| Formula | Space group | Case | Functional | Remark | Result |
|---|---|---|---|---|---|
| MgCN2 | R-3m | -2% biaxial strain in the (0001) plane | evGW@r2SCAN | - | computed band gap 6.99 eV |
| Al6P5As | P3m1, trigonal | P = 1 GPa | BEEF-vdW | - | volume 21.0 Å³/atom |
| W3N | P6_322, hexagonal | - | DFT-PBEsol | - | phonon-limited resistivity at 300 K 47.6 μΩ cm |
| Ba4PI4Br | C2/m, monoclinic | +1.6% equibiaxial strain in (100), other strain components zero | DFT-HSE06 | - | computed band gap 2.45 eV |
| AlAgCsFrCl6 | F-43m, cubic | - | r2SCAN+rVV10+SOC | - | computed smallest direct gap 2.809 eV |
| GaSc2P | Cmcm, orthorhombic | - | DFT (LDA) | doubtful: it includes the strain energy of another functional's geometry | formation energy -1.10 eV/atom |
| Ta5Ru | C2/m | +1.5% uniaxial strain along [010] | DFT-HSE06 | - | volume 17.2 Å³/atom |
| PCl3 | P63 | at 1 GPa | DFT (LDA) | without LO-TO splitting | highest zone-center phonon frequency 491 cm-1 |
| SnLu4C2P | P-6m2, hexagonal | - | DFT-r2SCAN | - | volume 19.3 Å³/atom |
| TiNbN | P31m, trigonal | - | DFT-HSE06 | - | computed band gap 0.00 eV |
| ordered Sr0.5Ca0.5SO4 | R-3, rhombohedral | - | r2SCAN+D4 | without LO-TO splitting | highest zone-center phonon frequency 1182 cm-1 |
| Fe2MgO3 | Immm, orthorhombic | - | PBEsol+DMFT | - | largest lasting moment of a d shell in the paramagnet 3.845 μB; largest instantaneous moment of a d shell 3.865 μB |
| CrB-type vanadium monoboride | - | - | DFT (LDA) | - | density of states within about 0.2 eV of the Fermi level 0.298 states/eV per atom; mean Fermi velocity 4.058 10⁵ m/s |
| RhCu2Al | P4mm | - | DFT-PBEsol | - | bulk modulus 178 GPa |
| ordered In0.2Ga0.6Al0.2N | R3m, rhombohedral | +0.8% (0001) biaxial strain | PET-OMat-S (machine-learned potential) | without LO-TO splitting | highest zone-center phonon frequency 740 cm-1 |
| MoRuV6 | Amm2, orthorhombic | - | DFT (LDA) | - | density of states within about 0.2 eV of the Fermi level 1.030 states/eV per atom |